InGa2AsBi2 (Cm) was studied in SCAN, where its DOS within ~0.2 eV of EF equals 0.088 states/eV per atom.